compound	space group	case	method	remark	result
VCoNi2Si5	Imm2, #44	(100) surface plane, 7.6 Å film	HISS	doubtful: it includes the strain energy of another functional's geometry	E_surf 1.87 J m-2
Rb2In2As2O	C2/m, #12	-	PBEsol	-	Hill shear modulus 17.59 GPa; modulus of elasticity (Hill average) 43.58 GPa; νH 0.239; longitudinal sound velocity vl (polycrystalline) 3.217 km/s; shear sound speed (polycrystalline) 1.884 km/s
Ag5Cu	Amm2	(010) surface, 4.2 Å film	HSE06	-	work function Φ 4.18 eV
Rb2AgCl7	C2/m, #12	(100) surface plane, 10.0 Å film	LDA	-	electron affinity (EA) 5.42 eV
Ta7Rh6	R-3m, #166	(10-11) surface plane, 4.4 Å film	r²SCAN	-	near-Fermi-level density of states (DOS, window half-width ≈ 0.2 eV) 1.123 states/eV per atom
Ba3Cu3Si2	R-3m, #166	neutral vacant silicon site, 32-atom cell, from the pure elements	r²SCAN	-	E_f 2.30 eV
MnCr2Co6Ge3	C2/m, #12	-	PET-OMat-S (machine-learned potential)	-	Hill shear modulus 81.79 GPa; modulus of elasticity (Hill average) 214.7 GPa; max. Γ phonon freq. (computed cell) 292.7 1/cm; energy relative to the composition-weighted average of MnCo2Ge and CrCo2Ge in their P4/mmm forms -0.239 meV atom⁻¹; νH 0.313; longitudinal sound velocity vl (polycrystalline) 5.937 km/s
Rh4PtAl5	P4/mmm, #123	(110) surface plane, 8.3 Å film	WC	-	work function Φ 4.70 eV